BePO3F [R3] by r2SCAN, of the electrons alone -> refractive index n 1.328, birefringence Δn 0.030
K2TiSe3 [Cmcm] by HSEsol -> calculated E_g 1.58 eV
Cs₃W₂Br₉ [R3m, no. 160] by r2SCAN+rVV10 -> net magnetization 0.29 μB/atom
Cs₂AgAuS₂ [Pmma, no. 51] by r2SCAN -> calculated E_g 2.22 eV